DFT results

We ran PBEsol on r2SCAN+rVV10 geometries on a freestanding (001)-oriented monoclinic Hf$_{0.5}$Zr$_{0.5}$O$_{2}$ (P21/c) thin film with a thickness of 8 cation layers (27 Å² in-plane cell with alternate Hf and Zr layers, 2 O replaced by 2 × 2 F at each of the two surfaces) (remark: not checked against measurements) and found that its surface energy (mean of both faces, relative to the crystal and free HF and H2O at 0 K) is -0.91 J m-2, its E$_{form}$ referenced to monoclinic P21/c bulk and free molecular HF and H$_{2}$O at 0 K is -188.6 meV per cation, its polymorph energy of the bulk from which the slab was cut, measured from the monoclinic (P21/c) bulk is 0.1 meV per cation, its E(products) − E(reactants) per O replaced by 2 F when the clean slab reacts with HF and liberates H$_{2}$O is -2.102 eV and its magnitude of the vacuum-level step across the film is 0.07 eV. We ran HSE06 on r2SCAN+rVV10 geometries on a Pca2_1 HfO$_{2}$ (100) slab in vacuum (6 cation layers) (polar c axis, 2×1 supercell, clean surfaces) (remark: not checked against measurements) and found that its surface energy (mean of both faces) is 1.52 J m-2, its relative energy ΔE referenced to monoclinic P21/c bulk is 473.0 meV per cation, its polymorph energy of the bulk from which the slab was cut, measured from the monoclinic (P21/c) bulk is 72.4 meV per cation and its magnitude of the vacuum-level step across the film is 0.00 eV. When a Pca2_1 ZrO$_{2}$ (001) slab in vacuum (6 cation layers) (bulk polarization along c, N in place of O on the positive termination and H⁺ bound to the negative one, 1 of each per 27 Å² cell) is calculated with r2SCAN on r2SCAN+rVV10 geometries (remark: not checked against measurements), the surface energy (mean of both faces, relative to the crystal and free NH3 and H2O at 0 K) is 2.32 J m-2, the E$_{form}$ referenced to monoclinic P21/c bulk and free molecular NH$_{3}$ and H$_{2}$O at 0 K is 693.4 meV per cation and the polymorph energy of the bulk from which the slab was cut, measured from the monoclinic (P21/c) bulk is 50.0 meV per cation.